Simulation summary

| Crystal | System | Theory | Remark | ΔEr from isolated reactants to desorbed products [eV] | Energy of the adsorbed products relative to the separated reactants, before desorption [eV] | Product desorption energy [eV] |
|---|---|---|---|---|---|---|
| bare amorphous InGaZnO4 | etch step *In + *OH + HCl(g) → *In-Cl + H2O(g) (HCl turning OH into H2O, with its Cl going to In; once the site has reacted with 1 HCl), 1.16 nm² cell | ωB97M-V//r2SCAN+rVV10 | not checked against measurements; one patch of a glass that a learned potential made; other bonds change too; the reference surface relaxed to a lower form | -0.17 | -1.50 | 1.33 |